Computed values

formula  space group  system  method  calculated G₀W₀ quasiparticle gap to which the spectrum is aligned [eV]
Ba2ZnAs2  #72  gap: G0W0, wavelength: 589, thickness: 500  G₀W₀@r²SCAN  1.40
BPO4 (boron phosphate)  #218  gap: G0W0, wavelength: 157, thickness: 500  G₀W₀@r²SCAN  10.74
MgIn2Se4 (magnesium indium selenide)  #12  gap: G0W0, wavelength: 589, thickness: 500  G₀W₀@r²SCAN  2.38
TaI2Cl2  #71  gap: G0W0, wavelength: 450, thickness: 500  G₀W₀@r²SCAN  2.31